With ωB97M-V/C-PCM//B3LYP-D4, we obtain for Zr–O bond cleavage in ZrF3-OZr(OH)3 (a cluster model of ZrO2) by OH⁻ in aqueous solution (3 more waters included explicitly, 1 mol dm⁻³ etchant, proceeds by hydrolysis) (remark: this method missed its lab check; the change with temperature is unreliable; the metal has fewer neighbors than in many solids, so may react far more easily than its film; the metal may hold too few waters; ωB97M-V's barriers on metals are below measured ones; forms with a further bridge, which can be much lower, were left out) a common logarithm of the transition-state theory (TST) rate per bond per second in 1 molar etchant at 80 °C of 1.1.

With PBEsol with a finer k-mesh on r2SCAN+rVV10 geometries, we obtain for a short-circuited TaN(111)/Hf0.5Zr0.5O2(001)/TaN(111) capacitor with a polar Pca2_1 film and Ta-terminated electrodes (8 cation planes thick, ordered alloy, rock-salt TaN strained to fit the film, abrupt single-domain model, polarization counted from cubic fluorite, with 1/2 O removed and 1/2 N added for each outermost cation at its top interface, at the bottom electrode) (remark: the same calculation in r2SCAN+rVV10 missed its lab check; an electrode reconstructed; a band edge is near the Fermi level in r2SCAN+rVV10, so carriers may spill into the film; electrons in the film probably pin an interface's barrier; includes any change in the interface's bonding) an n-type Schottky barrier for P away from the electrode relative to P toward it of -0.83 eV.

With r2SCAN+rVV10, we obtain for an isolated slab with 6 metal-atom layers built from bulk P42/nmc ZrO2 in the (101) orientation (1 Ta on Zr sites and 1 N on O sites per 45 Å² cell, second cation layer from the surface, unterminated, Miller indices referred to a 3.6 × 3.6 × 5.2 Å cell) (remark: not checked against measurements) an E_sol (monoclinic TaON consumed, monoclinic ZrO2 released) of 0.518 eV per Ta and a Δ(E_vac,near − E_vac,far) on doping (faces near to and far from the dopants) of -0.81 eV.

With r2SCAN on HSE06 geometries, we obtain for the Si_{i} defect in zinc-blende CSi (3C polytype, charge +3, spin 1/2, about C3v symmetry, nucleus: C with 4 Si at 1.87 to 1.89 Å, 5.65 Å from the atom with the most spin, mean of 4 alike) (remark: the cell is far too small for this state; in a test radical the isotropic part was over 25% off the all-electron value) an isotropic HFCC for ¹³C of 17.2 MHz and a dipolar part of the ¹³C hyperfine interaction, (A∥ − A_iso)/2 of 0.03 MHz.

Calculations on a Ga atom (bonded to 4 O; 2.60 Å from the defect) at an O vacancy (charge +2; the missing O was bonded to 2 Ga and 2 Zn; nearest metals Zn at 2.1 Å, Ga at 2.5 Å, Ga at 2.6 Å, Ga at 2.6 Å and Zn at 2.7 Å) in amorphous Ga-Zn-O with Ga:Zn = 1:2 with HSE06 on r2SCAN geometries (remark: such values missed their lab check; a learned potential made the glass) yield a ⁷¹Ga quadrupolar coupling constant C_Q of 12.6 MHz.

With HISS, we obtain for a Si vacancy near the Si3N4/Si(001) interface (depth 1.2 Å in Si (interface 1), 2 N + 2 Si coordination) (remark: one site in one model; one charge is only metastable; the defect moves or rebonds away from this site; includes a wider rearrangement of the stack; its rebonding leaves an atom further out short of a bond; the same calculation in HSE06 missed its lab check) an ε(-1/-2) − E_VBM, Si of 1.93 eV.

With r2SCAN+rVV10//rev-vdW-DF2, we obtain for the reaction Rh(EtCp)(cod)* → Rh(cyclo[C(CHCH3)CHCHCHCH])(cod)* + H* on Rh(111) precovered with 5.7 NH per nm² (1.57 nm² cell, cod: 1,5-cyclooctadiene) (remark: the same calculation in rev-vdW-DF2 missed its lab check on clean surfaces' barriers; any barrier to entering the layer is left out; the slab's lower magnetic state isn't used) an apparent activation barrier, referenced to the gas-phase reactant of -0.27 eV.

Calculations on the ligand transfer F* + SiBr(CH3)3 → Br* + SiF(CH3)3, which hands Br to a top Ga atom (originally bonded to 3 F and 2 O) on β-Ga2O3(010) slab with a fluorinated surface holding 11.6 F per nm² (simulation cell with a 1.37 nm² cross-section parallel to the surface) with r2SCAN+rVV10 (remark: the ligand ends on another atom; the surface is metastable, as it has a lower form) yield a r(Br-Ga) in the product, atoms meant to bond of 3.65 angstrom.

Calculations on Pd at the Σ11 (113)[1-10] symmetric tilt grain boundary of fcc Ir (Ir substitutional site, 2.3 Å off the boundary plane, 1 solute/0.86 nm²) with DFT (r2SCAN) (remark: this method missed its lab check) yield an energy change on moving the solute from a substitutional site in bulk Ir to the segregation site of 0.01 eV.

Calculations on the Ir_{Cd} defect in cubic CdS (F-43m) with hybrid DFT (HSE06) (remark: a charge may not be stable) yield a most positive stable charge state of 3 e.

With HSE06 on r2SCAN+rVV10 geometries, we obtain for Pca2₁ ZrO2 ((101) film, ε_xx = ε_yy = +1%, lowest unconstrained switching pathway found, 32 f.u. switched) (remark: not checked against measurements; its saddle is one of uniform reversal) an energy barrier to polarisation reversal, ΔE_b of 35.3 meV per formula unit.

Calculations on copper substituting for indium together with added hydrogen near the amorphous HfO2/amorphous In2O3 interface (depth in a-In2O3 = 3.2 Å, relative to interface 1) with HISS (remark: one site in one model; a metastable level in HSE06; includes a wider rearrangement of the stack; involves a charge at which the stack's own anions bond to each other; its depth differs with its charge; not checked against measurements) yield a (+3/+2) charge transition level above the a-In2O3 VBM of 1.75 eV.